Simulation summary

At the HSE level, Cu on Si's site in diamond cubic Si (Fd-3m) (charge 0, spin 1/2, about Cs symmetry, nucleus: Cu with 4 Si at 2.28 to 2.37 Å, part of the defect, 2.37 Å from the atom with the most spin) (remark: transition-metal guests' couplings missed their lab check; not the lowest state that a search found; not HSE06's ground state; may be spin-contaminated; sensitive to the k-mesh; much of the isotropic part may be the PAW potential's error; rough, as it's sensitive to the k-mesh; the orbital term is left out, and may be large) shows a principal value of A(⁶³Cu) closest to zero of -8.74 MHz, a ⁶³Cu hyperfine A-tensor eigenvalue with the second-largest absolute value of 36.7 MHz, a largest-magnitude principal value of the ⁶³Cu hyperfine tensor of -262 MHz and a ⁶³Cu Fermi contact term due to core polarisation of -12.5 MHz. At the HSE level, a Cu_i center in sapphire (Al2O3) (charge +2, spin 1/2, about Ci symmetry, nucleus: Cu with 6 O at 1.93 to 2.06 Å and 2 Al at 2.25 Å, part of the defect and with the most spin) (remark: transition-metal guests' couplings missed their lab check; much of the isotropic part may be the PAW potential's error; the orbital term is left out, and may be large) shows a principal value of A(⁶³Cu) closest to zero of 32.8 MHz, a ⁶³Cu hyperfine A-tensor eigenvalue with the second-largest absolute value of -42.9 MHz, a largest-magnitude principal value of the ⁶³Cu hyperfine tensor of -843 MHz and a ⁶³Cu Fermi contact term due to core polarisation of -213 MHz. According to HSE, Cu on Ga's site in wurtzite GaN (P63mc) (charge -1, spin 1/2, about Cs symmetry, nucleus: Cu with 4 N at 1.96 to 2.05 Å, part of the defect and with the most spin) (remark: transition-metal guests' couplings missed their lab check; much of the isotropic part may be the PAW potential's error; the orbital term is left out, and may be large) has a principal value of A(⁶³Cu) closest to zero of 357 MHz, a ⁶³Cu hyperfine A-tensor eigenvalue with the second-largest absolute value of -440 MHz, a largest-magnitude principal value of the ⁶³Cu hyperfine tensor of -521 MHz and a ⁶³Cu Fermi contact term due to core polarisation of -217 MHz. According to HSE, a Cu_Si center in quartz (SiO2) (P3221) (charge 0, spin 3/2, about C2 symmetry, nucleus: Cu with 4 O at 1.78 to 1.79 Å, part of the defect and with the most spin) (remark: transition-metal guests' couplings missed their lab check; much of the isotropic part may be the PAW potential's error; the orbital term is left out, and may be large) has a principal value of A(⁶³Cu) closest to zero of -277 MHz, a ⁶³Cu hyperfine A-tensor eigenvalue with the second-largest absolute value of -290 MHz, a largest-magnitude principal value of the ⁶³Cu hyperfine tensor of -298 MHz and a ⁶³Cu Fermi contact term due to core polarisation of -110 MHz. At the HSE level, a Cu_i center in monoclinic HfO2 (P21/c) (charge +2, spin 1/2, about Ci symmetry, nucleus: Cu with 4 O at 1.90 to 1.91 Å and 2 Hf at 2.55 Å, part of the defect and with the most spin) (remark: transition-metal guests' couplings missed their lab check; much of the isotropic part may be the PAW potential's error; the orbital term is left out, and may be large) shows a principal value of A(⁶³Cu) closest to zero of -117 MHz, a ⁶³Cu hyperfine A-tensor eigenvalue with the second-largest absolute value of -118 MHz, a largest-magnitude principal value of the ⁶³Cu hyperfine tensor of -891 MHz and a ⁶³Cu Fermi contact term due to core polarisation of -192 MHz. According to HSE, a Cu_Ti center in rutile TiO2 (P42/mnm) (charge -1, spin 1, about D2h symmetry, nucleus: Cu with 6 O at 1.99 Å, part of the defect and with the most spin) (remark: transition-metal guests' couplings missed their lab check; much of the isotropic part may be the PAW potential's error; the orbital term is left out, and may be large) has a principal value of A(⁶³Cu) closest to zero of -242 MHz, a ⁶³Cu hyperfine A-tensor eigenvalue with the second-largest absolute value of -265 MHz, a largest-magnitude principal value of the ⁶³Cu hyperfine tensor of -311 MHz and a ⁶³Cu Fermi contact term due to core polarisation of -168 MHz. At the HSE level, Cu on Zn's site next to a vacancy of Zn in wurtzite ZnO (P63mc) (charge +1, spin 2, about C1 symmetry, nucleus: Cu with 4 O at 1.82 to 1.94 Å, part of the defect and with the most spin) (remark: transition-metal guests' couplings missed their lab check; the ground state is unsure; sensitive to the k-mesh; much of the isotropic part may be the PAW potential's error; the orbital term is left out, and may be large) shows a principal value of A(⁶³Cu) closest to zero of -91.5 MHz, a ⁶³Cu hyperfine A-tensor eigenvalue with the second-largest absolute value of -121 MHz, a largest-magnitude principal value of the ⁶³Cu hyperfine tensor of -165 MHz and a ⁶³Cu Fermi contact term due to core polarisation of -73.8 MHz.